Computed values

Q: What does r²SCAN give for an O atom (bonded to 3 In; 2.95 Å from the defect) at an O vacancy (charge 0; the missing O was bonded to 1 In and 2 Ga; nearest metals In at 1.3 Å, Ga at 1.6 Å, In at 3.5 Å, Ga at 3.5 Å and Ga at 3.5 Å) in amorphous oxide of In and Ga in the atomic ratio 1:1 (remark: such values missed their lab check; a learned potential made the glass; includes a lasting rearrangement of the glass)?
A: The ¹⁷O NMR quadrupolar coupling parameter C_Q is 4.57 MHz and the asymmetry parameter of the nuclear quadrupole interaction is 0.33.

Q: What does HSE06 on r2SCAN geometries give for an O atom (bonded to 1 Ga and 3 Zn; 2.95 Å from the defect) at an O vacancy holding two H (charge 0; as two H on metals; the missing O was bonded to 2 Ga and 1 Zn; nearest metals Ga at 1.8 Å, Ga at 2.1 Å, Zn at 2.1 Å, Ga at 3.5 Å and Zn at 3.7 Å) in amorphous oxide of Ga and Zn in the atomic ratio 1:1 (remark: such values missed their lab check; a learned potential made the glass)?
A: The ¹⁷O NMR quadrupolar coupling parameter C_Q is 3.42 MHz.

Q: What does LAK on r2SCAN geometries give for an O atom (neighbours Zn at 1.92 Å (which has 3 O), In at 2.07 Å (6 O), In at 2.14 Å (4 O); 2.65 Å from the defect) at an O vacancy with one H 2.2 Å away (charge -1; as H on metal; the missing O was bonded to 2 In and 1 Ga; the metals nearest to the vacant site are In at 1.4 Å, In at 1.9 Å, Ga at 2.9 Å, Zn at 3.0 Å and Ga at 3.1 Å) in low-density a-InGaZnO₄ model with ρ = 5.53 g·cm⁻³ (remark: such values missed their lab check; a learned potential made the glass; it may ionize in a larger cell; metals trap two of the electrons, and in HSE06 such forms are almost never as stable as charge +1)?
A: The ¹⁷O NMR quadrupolar coupling parameter C_Q is 3.98 MHz and the asymmetry parameter of the nuclear quadrupole interaction is 0.34.

Task: estimate the LAK on r2SCAN geometries result for an O atom (bonded to 2 Ga and 2 Zn; to 2 Ga and 1 Zn without the defect; 3.47 Å from the defect) at interstitial H (charge +1; as a hydroxyl; nearest metals Ga at 2.3 Å, Ga at 2.4 Å, Ga at 2.6 Å, Zn at 2.6 Å and Zn at 3.0 Å) in amorphous Ga-Zn oxide (Ga:Zn = 2:1) (remark: such values missed their lab check; a learned potential made the glass).
Answer: ¹⁷O NMR quadrupolar coupling parameter C_Q -3.01 MHz

Q: What does LAK on r2SCAN geometries give for an O atom (bonded to 2 Ga and 1 Zn; 3.36 Å from the defect) at interstitial H (charge -1; as a hydroxyl; nearest metals Ga at 2.5 Å, Zn at 2.5 Å, Zn at 2.6 Å, Ga at 2.7 Å and In at 2.9 Å) in amorphous In-Ga-Zn oxide (In:Ga:Zn = 1:3:2) (remark: such values missed their lab check; a learned potential made the glass; metals trap two of the electrons, and in HSE06 such forms are almost never as stable as charge +1; includes a lasting rearrangement of the glass)?
A: The ¹⁷O NMR quadrupolar coupling parameter C_Q is 4.11 MHz.

Q: What does r²SCAN give for an O atom (bonded to 3 In and 1 Zn; 2.80 Å from the defect) at an O vacancy holding two H (charge +2; as one H on metal and a hydroxyl; the missing O was bonded to 3 In and 1 Ga; nearest metals Ga at 1.8 Å, In at 2.2 Å, In at 2.5 Å, In at 2.8 Å and In at 3.6 Å) in In-Ga-Zn oxide (amorphous, 10:1:1 metal atomic ratio) (remark: such values missed their lab check; a learned potential made the glass; includes a lasting rearrangement of the glass)?
A: The ¹⁷O NMR quadrupolar coupling parameter C_Q is 3.61 MHz and the asymmetry parameter of the nuclear quadrupole interaction is 0.54.

Task: estimate the HSE06 on r2SCAN geometries result for an O atom (bonded to 3 Ga; 3.90 Å from the defect) at an O vacancy (charge +2; the missing O was bonded to 4 Ga; nearest metals Ga at 2.1 Å, Ga at 2.1 Å, Ga at 2.3 Å, Ga at 2.4 Å and Ga at 3.1 Å) in amorphous Ga₂O₃ (remark: such values missed their lab check; a learned potential made the glass).
Answer: ¹⁷O NMR quadrupolar coupling parameter C_Q 5.95 MHz

Q: What does HSE06 on r2SCAN geometries give for an O atom (bonded to 3 In at 2.12 to 2.21 Å) in amorphous In-Ga-Zn oxide (In:Ga:Zn = 4:1:1) (defect-free, quenched sample 6) (remark: such values missed their lab check; a learned potential made the glass)?
A: The ¹⁷O NMR quadrupolar coupling parameter C_Q is 2.19 MHz.

Task: estimate the HSE06 on r2SCAN geometries result for an O atom (bonded to 4 In; 3.71 Å from the defect) at an O vacancy holding one H (charge +1; as H on metal; the missing O was bonded to 2 In and 1 Ga; nearest metals Ga at 1.9 Å, In at 2.1 Å, In at 2.2 Å, In at 3.4 Å and In at 3.6 Å) in amorphous In-Ga oxide (In:Ga = 2:1) (remark: such values missed their lab check; a learned potential made the glass).
Answer: ¹⁷O NMR quadrupolar coupling parameter C_Q 2.71 MHz

Task: estimate the HSE06 on r2SCAN geometries result for an O atom (bonded to 3 In at 2.08 to 2.13 Å) in amorphous oxide of In and Zn in the atomic ratio 2:1 (melt-quench model no. 8, without defects) (remark: such values missed their lab check; a learned potential made the glass).
Answer: ¹⁷O NMR quadrupolar coupling parameter C_Q 3.80 MHz

Q: What does LAK on r2SCAN geometries give for an O atom (bonded to 1 In and 2 Ga; 3.28 Å from the defect) at an O vacancy holding one H (charge +1; as H on metal; the missing O was bonded to 3 In and 1 Ga; nearest metals Ga at 1.9 Å, In at 2.1 Å, In at 2.3 Å, In at 2.7 Å and In at 3.6 Å) in amorphous oxide of In and Ga in the atomic ratio 1:2 (remark: such values missed their lab check; a learned potential made the glass)?
A: The ¹⁷O NMR quadrupolar coupling parameter C_Q is 3.93 MHz.

Q: What does LAK on r2SCAN geometries give for an O atom (bonded to 1 In and 3 Ga; to 3 Ga without the defect; 2.98 Å from the defect) at an O vacancy (charge +2; the missing O was bonded to 1 In and 3 Ga; nearest metals Ga at 2.1 Å, Ga at 2.2 Å, Ga at 2.3 Å, In at 2.5 Å and Ga at 3.1 Å) in In-Ga-Zn oxide (amorphous, 1:4:1 metal atomic ratio) (remark: such values missed their lab check; a learned potential made the glass; includes a lasting rearrangement of the glass)?
A: The ¹⁷O NMR quadrupolar coupling parameter C_Q is 3.25 MHz.

Task: estimate the r²SCAN result for an O atom (bonded to 3 In and 1 Zn; 2.61 Å from the defect) at interstitial H (charge -1; as H on metal; nearest metals Zn at 1.7 Å, Zn at 1.8 Å, Zn at 1.9 Å, Ga at 3.5 Å and In at 3.5 Å) in In-Ga-Zn oxide (amorphous, 2:1:3 metal atomic ratio) (remark: such values missed their lab check; a learned potential made the glass; usually not the lowest form at this charge; includes a lasting rearrangement of the glass).
Answer: ¹⁷O NMR quadrupolar coupling parameter C_Q 1.65 MHz and asymmetry parameter of the nuclear quadrupole interaction 0.61

Task: estimate the r²SCAN result for an O atom (bonded to 4 In at 2.05 to 2.36 Å) in amorphous In2O3 (defect-free, quenched sample 5) (remark: such values missed their lab check; a learned potential made the glass).
Answer: ¹⁷O NMR quadrupolar coupling parameter C_Q 2.62 MHz and asymmetry parameter of the nuclear quadrupole interaction 0.22

Task: estimate the LAK on r2SCAN geometries result for an O atom (bonded to 1 Ga and 3 Zn; 3.13 Å from the defect) at an O vacancy holding two H (charge 0; as two H on metals; the missing O was bonded to 4 Zn; nearest metals Zn at 1.8 Å, Zn at 2.1 Å, Zn at 2.4 Å, Zn at 2.8 Å and Ga at 3.4 Å) in In-Ga-Zn oxide (amorphous, 1:3:6 metal atomic ratio) (remark: such values missed their lab check; a learned potential made the glass).
Answer: ¹⁷O NMR quadrupolar coupling parameter C_Q 2.54 MHz

Q: What does r²SCAN give for an O atom (bonded to 1 Ga and 3 Zn at 1.86 to 2.16 Å) (the higher in coupling of 2 such) in amorphous oxide of Ga and Zn in the atomic ratio 1:2 (melt-quench model no. 4, without defects) (remark: such values missed their lab check; a learned potential made the glass)?
A: The ¹⁷O NMR quadrupolar coupling parameter C_Q is 3.20 MHz and the asymmetry parameter of the nuclear quadrupole interaction is 0.78.

Q: What does LAK on r2SCAN geometries give for an O atom (bonded to 4 In; 3.11 Å from the defect) at an O vacancy (charge 0; the missing O was bonded to 3 In and 1 Zn; nearest metals Zn at 1.5 Å, In at 2.1 Å, In at 2.1 Å, In at 2.6 Å and In at 3.5 Å) in In-Ga-Zn oxide (amorphous, 2:1:1 metal atomic ratio) (remark: such values missed their lab check; a learned potential made the glass; it may ionize in a larger cell; the sign means little, as η is near 1)?
A: The ¹⁷O NMR quadrupolar coupling parameter C_Q is -2.23 MHz.

Q: What does LAK on r2SCAN geometries give for an O atom (bonded to 1 In and 2 Ga; 2.99 Å from the defect) at interstitial H (charge -1; as a hydroxyl; nearest metals Ga at 2.5 Å, In at 2.7 Å, In at 2.9 Å, In at 2.9 Å and In at 3.0 Å) in In-Ga-Zn oxide (amorphous, 3:2:1 metal atomic ratio) (remark: such values missed their lab check; a learned potential made the glass; it may ionize in a larger cell; metals trap two of the electrons, and in HSE06 such forms are almost never as stable as charge +1; includes a lasting rearrangement of the glass)?
A: The ¹⁷O NMR quadrupolar coupling parameter C_Q is 3.68 MHz.

Task: estimate the LAK on r2SCAN geometries result for an O atom (bonded to 2 In and 2 Zn; 2.59 Å from the defect) at an O vacancy holding one H (charge +1; as H on metal; the missing O was bonded to 3 In and 1 Zn; nearest metals In at 2.0 Å, In at 2.3 Å, Zn at 2.6 Å, In at 2.7 Å and In at 3.6 Å) in amorphous oxide of In and Zn in the atomic ratio 1:3 (remark: such values missed their lab check; a learned potential made the glass).
Answer: ¹⁷O NMR quadrupolar coupling parameter C_Q -3.10 MHz

Q: What does HSE06 on r2SCAN geometries give for an O atom (bonded to 4 Zn; 3.17 Å from the defect) at an O vacancy holding one H (charge -1; as H on metal; the missing O was bonded to 1 Ga and 3 Zn; nearest metals Ga at 1.6 Å, Zn at 1.7 Å, Zn at 2.1 Å, Zn at 2.2 Å and Zn at 3.0 Å) in amorphous oxide of Ga and Zn in the atomic ratio 1:5 (remark: such values missed their lab check; a learned potential made the glass; it may ionize in a larger cell; metals trap two of the electrons, and in HSE06 such forms are almost never as stable as charge +1)?
A: The ¹⁷O NMR quadrupolar coupling parameter C_Q is -1.96 MHz.

Q: What does r²SCAN give for an O atom (bonded to 3 Ga; 2.91 Å from the defect) at an O vacancy (charge +2; the missing O was bonded to 1 In and 2 Ga; nearest metals Ga at 2.4 Å, Ga at 2.6 Å, In at 2.6 Å, In at 3.0 Å and Ga at 3.1 Å) in amorphous oxide of In and Ga in the atomic ratio 1:5 (remark: such values missed their lab check; a learned potential made the glass; includes a lasting rearrangement of the glass)?
A: The ¹⁷O NMR quadrupolar coupling parameter C_Q is 6.17 MHz and the asymmetry parameter of the nuclear quadrupole interaction is 0.15.

Q: What does HSE06 on r2SCAN geometries give for an O atom (bonded to 3 Ga; 2.37 Å from the defect) at interstitial H (charge -1; as a hydroxyl; nearest metals Ga at 2.3 Å, Ga at 2.4 Å, Ga at 2.4 Å, Zn at 2.7 Å and Ga at 3.1 Å) in amorphous oxide of Ga and Zn in the atomic ratio 5:1 (remark: such values missed their lab check; a learned potential made the glass; metals trap two of the electrons; includes a lasting rearrangement of the glass)?
A: The ¹⁷O NMR quadrupolar coupling parameter C_Q is 5.84 MHz.

Q: What does LAK on r2SCAN geometries give for an O atom (bonded to 4 Zn; 3.11 Å from the defect) at an O vacancy with one H 3.4 Å away (charge -1; as H on metal; the missing O was bonded to 1 Ga and 2 Zn; the metals nearest to the vacant site are Zn at 1.6 Å, Zn at 1.7 Å, Zn at 2.1 Å, Zn at 2.2 Å and Zn at 3.3 Å) in amorphous In-Ga-Zn oxide (In:Ga:Zn = 1:1:4) (remark: such values missed their lab check; a learned potential made the glass; it may ionize in a larger cell; metals trap two of the electrons, and in HSE06 such forms are almost never as stable as charge +1; includes a lasting rearrangement of the glass)?
A: The ¹⁷O NMR quadrupolar coupling parameter C_Q is 3.12 MHz.

Q: What does HSE06 on r2SCAN geometries give for an O atom (bonded to 1 In, 1 Ga and 1 Zn at 1.83 to 2.09 Å) in In-Ga-Zn oxide (amorphous, 5:1:6 metal atomic ratio) (melt-quench model no. 5, without defects) (remark: such values missed their lab check; a learned potential made the glass)?
A: The ¹⁷O NMR quadrupolar coupling parameter C_Q is 4.94 MHz.

Task: estimate the LAK on r2SCAN geometries result for an O atom (bonded to 1 In and 2 Ga; 3.81 Å from the defect) at interstitial H (charge +1; as a hydroxyl; nearest metals Ga at 2.5 Å, Ga at 2.5 Å, Zn at 2.6 Å, In at 2.7 Å and In at 2.7 Å) in amorphous In-Ga-Zn oxide (In:Ga:Zn = 2:1:2) (remark: such values missed their lab check; a learned potential made the glass; includes a lasting rearrangement of the glass).
Answer: ¹⁷O NMR quadrupolar coupling parameter C_Q 4.36 MHz

Task: estimate the LAK on r2SCAN geometries result for an O atom (bonded to 4 In; 2.74 Å from the defect) at an O vacancy holding two H (charge 0; as two H on metals; the missing O was bonded to 3 In and 1 Ga; nearest metals In at 2.1 Å, Ga at 2.2 Å, In at 2.3 Å, In at 2.4 Å and In at 3.3 Å) in amorphous In-Ga oxide (In:Ga = 3:1) (remark: such values missed their lab check; a learned potential made the glass).
Answer: ¹⁷O NMR quadrupolar coupling parameter C_Q 1.96 MHz

Task: estimate the LAK on r2SCAN geometries result for an O atom (bonded to 1 In, 1 Ga and 1 Zn; 3.42 Å from the defect) at an O vacancy holding one H (charge +1; as H on metal; the missing O was bonded to 1 Ga and 2 Zn; nearest metals Ga at 1.9 Å, Zn at 1.9 Å, Zn at 2.5 Å, Ga at 3.3 Å and Zn at 3.4 Å) in amorphous In-Ga-Zn oxide (In:Ga:Zn = 1:1:2) (remark: such values missed their lab check; a learned potential made the glass; the sign means little, as η is near 1).
Answer: ¹⁷O NMR quadrupolar coupling parameter C_Q 4.50 MHz

Task: estimate the HSE06 on r2SCAN geometries result for an O atom (bonded to 3 In; to 4 In without the defect; 2.36 Å from the defect) at an O vacancy (charge +2; the missing O was bonded to 2 In, 1 Ga and 1 Zn; nearest metals In at 2.1 Å, Zn at 2.3 Å, Ga at 2.5 Å, In at 2.7 Å and In at 3.4 Å) in In-Ga-Zn oxide (amorphous, 4:2:3 metal atomic ratio) (remark: such values missed their lab check; a learned potential made the glass).
Answer: ¹⁷O NMR quadrupolar coupling parameter C_Q 4.56 MHz

Q: What does LAK on r2SCAN geometries give for an O atom (bonded to 1 In and 2 Ga; to 1 In, 2 Ga and 1 Zn without the defect; 2.62 Å from the defect) at an O vacancy with one H 6.0 Å away (charge -1; as H on metal; the missing O was bonded to 1 In and 2 Ga; the metals nearest to the vacant site are In at 2.0 Å, Zn at 2.3 Å, Ga at 2.5 Å, Ga at 3.0 Å and In at 3.1 Å) in In-Ga-Zn oxide (amorphous, 2:3:1 metal atomic ratio) (remark: such values missed their lab check; a learned potential made the glass; it may ionize in a larger cell; metals trap two of the electrons, and in HSE06 such forms are almost never as stable as charge +1)?
A: The ¹⁷O NMR quadrupolar coupling parameter C_Q is 3.82 MHz.

Q: What does HSE06 on r2SCAN geometries give for an O atom (bonded to 3 In and 1 Ga; 3.98 Å from the defect) at interstitial H (charge +1; as a hydroxyl; nearest metals Zn at 2.4 Å, Zn at 2.4 Å, In at 2.7 Å, In at 2.9 Å and Ga at 3.0 Å) in amorphous In-Ga-Zn oxide (In:Ga:Zn = 3:1:1) (remark: such values missed their lab check; a learned potential made the glass)?
A: The ¹⁷O NMR quadrupolar coupling parameter C_Q is -1.80 MHz.

Q: What does HSE06 on r2SCAN geometries give for an O atom (bonded to 3 In and 1 Zn; 3.13 Å from the defect) at interstitial H (charge -1; as H on metal; nearest metals Zn at 1.7 Å, In at 1.9 Å, Zn at 2.9 Å, Zn at 3.3 Å and Zn at 3.4 Å) in amorphous In-Zn oxide (In:Zn = 1:1) (remark: such values missed their lab check; a learned potential made the glass; usually not the lowest form at this charge; includes a lasting rearrangement of the glass)?
A: The ¹⁷O NMR quadrupolar coupling parameter C_Q is -1.55 MHz.

Q: What does LAK on r2SCAN geometries give for an O atom (bonded to 1 In and 2 Ga; 2.45 Å from the defect) at an O vacancy (charge 0; the missing O was bonded to 1 In and 2 Ga; nearest metals Ga at 1.6 Å, In at 1.9 Å, Ga at 2.4 Å, Zn at 2.8 Å and In at 3.6 Å) in In-Ga-Zn oxide (amorphous, 1:2:1 metal atomic ratio) (remark: such values missed their lab check; a learned potential made the glass)?
A: The ¹⁷O NMR quadrupolar coupling parameter C_Q is 6.03 MHz.